Simulation summary

* tetragonal BaTiO3, Ti-site B: HSE06 (remark: the perfect host is probably unstable at 0 K; this charge state isn't settled) minimum B–O interatomic distance in charge state +1 1.38 angstrom, B displacement from the ideal lattice site, charge state +1 0.96 angstrom
* the aqueous cleavage of the Nb-O bond of NbO(OH)2-ONbO(OH)2 (a cluster model of Nb2O5) by HF, 3 further explicit waters, etchant at 1 mol/L, a path on which the metal first binds the new group: ωB97M-V/SMD//B3LYP-D4 (remark: this method missed its lab check; the metal has fewer neighbors than in many solids, so may react far more easily than its film; the metal may hold too few waters; ωB97M-V's barriers on metals are below measured ones; forms with a further bridge, which can be much lower, were left out) Gibbs free energy barrier at 25 °C (largest rise from the reactants or any preceding minimum) 37.2 kJ mol⁻¹, log10 of the per-bond transition state theory rate in s⁻¹ at 25 °C in 1 M etchant 6.3
* α-quartz SiO2 in P3221, Hg on Si's site, charge +1, spin 3/2, about C1 symmetry, nucleus: Si with 4 O at 1.60 to 1.67 Å, 1.67 Å from the atom with the most spin: DD-PBE0 on HSE06 geometries (remark: a lower, rearranged state exists; the ground state is unsure; the isotropic part lacks core polarization) ²⁹Si a_iso 11.8 MHz, b(²⁹Si) (A∥ = a + 2b) -0.27 MHz
* H atom in an interstitial position near the boundary between orthorhombic HfO2(100) and amorphous SiO2, at a depth of 4.0 Å inside orthorhombic HfO2 measured from interface 2, with 1 O bond(s) in the +1 charge state and 3 Hf bond(s) in the -1 charge state: HISS (remark: one site in one model; the H stays a proton, with its electrons on the stack's own atoms; the same calculation in HSE06 missed its lab check) defect effective U parameter centered on charge state 0 -2.60 eV
* porous methylated silica glass (SiCOH) containing two CH3 groups per three Si (modeled by Si27C18O45H54), reaction Si-CH3 + H2S → Si-SH + CH4 of one molecule with one Si-CH3 bond, for one 1.84 Å Si–C bond selected for low transition-state energy, attacked Si coordinated by 3 O and 1 C, leaving C by 3 H and 1 Si, at 111°, 111° and 112° to the breaking bond: r2SCAN+rVV10 (remark: not checked against measurements; the glass is a bond-switching model) pre-reaction complex (PRC) formation energy from the free gas molecule and the empty glass host -0.33 eV
* amorphous In-Zn mixed oxide with a molar In-to-Zn ratio of 5:1, O atom (neighbours In at 2.10 Å (which has 5 O), In at 2.14 Å (5 O), In at 2.19 Å (5 O); 3.18 Å from the defect) at an O vacancy (charge +2; the missing O was bonded to 3 In; nearest metals In at 2.3 Å, In at 2.5 Å, In at 3.2 Å, In at 3.6 Å and In at 3.7 Å): HSE06 on r2SCAN geometries (remark: such values missed their lab check; a learned potential made the glass; includes a lasting rearrangement of the glass; the sign means little, as η is near 1) ¹⁷O quadrupolar coupling constant C_Q 4.55 MHz, EFG asymmetry parameter η 0.98
* tantalum silicide (Ta2Si) in I4/mcm, freestanding 0.73 nm (110) film, atomic layers: 7, termination: Ta on Si (both surfaces), as-cut outer layer spacing: 0.75 Å: RPBE on rescaled r2SCAN geometries g(EF), electronic density of states per atom at the Fermi level 0.591 states/(eV atom)
* the reaction CH3OH* → CH2OH* + H* on Ir(211) precovered with 1.6 (MeCp) per nm², 1.82 nm² cell: harmonic transition-state theory on rev-vdW-DF2 (remark: this method missed its lab check on clean surfaces' barriers) log₁₀ of the forward rate constant kf (s⁻¹) at 200 °C 7.2, log₁₀ of the forward rate constant kf (s⁻¹) at 300 °C 8.1, log₁₀ of the forward rate constant kf (s⁻¹) at 400 °C 8.8, base-10 logarithm of the per-site reverse rate constant in s⁻¹ at 300 °C and unit coverages 1.9
* tantalum carbide (Ta2C) in P-3m1, B bound to the C vacancy, B coordinated by 6 Ta, vacancy formation energy included, B from B2H6 releasing H2, removed C referenced to elemental C: r2SCAN (remark: not checked against measurements) heat of solution without zero-point correction 0.72 eV, E_sol (with ZPE) 0.41 eV
* zinc blende Zn0.67Mg0.33O with Li on 8.33% of the cation sites and compensating vacancies on 4.17% of the O sites, stress-free, one quasi-random Zn28Mg16Li4O46 cell: r2SCAN (remark: not checked against measurements) energy relative to the wurtzite-type (B4) structure 35.8 meV per formula unit
* 3C-SiC (F-43m) with V on 1.56% of the Si sites (7.6×10²⁰ cm⁻³), periodic array of neutral dopants, at the undoped r2SCAN lattice, site symmetry -42m, no spin-orbit coupling: LAK on r2SCAN geometries (remark: not checked against measurements; another form is close in energy, and other methods may prefer it) V character at the bottom of the conduction band 6.4 %, minority-minus-majority spin splitting of the conduction band minimum (CBM) 0.017 eV
* amorphous In-Ga-Zn oxide (In:Ga:Zn = 3:2:1), O atom (bonded to 1 In, 1 Ga and 1 Zn; to 1 In, 1 Ga and 2 Zn without the defect; 3.69 Å from the defect) at an O vacancy holding two H (charge +2; as one H on metal and a hydroxyl; the missing O was bonded to 3 In and 1 Ga; nearest metals In at 2.1 Å, In at 2.2 Å, Ga at 2.4 Å, In at 2.4 Å and Ga at 3.7 Å): r2SCAN (remark: not checked against measurements; a learned potential made the glass; without the cell's charged background, about 0.2 eV higher per unit of positive charge; with the core hole its sign may differ) initial-state O 1s core-level binding energy shift relative to the O average in the defect-free film -0.17 eV, O 1s binding energy shift without final-state effects, relative to the same atom in the absence of the defect -0.03 eV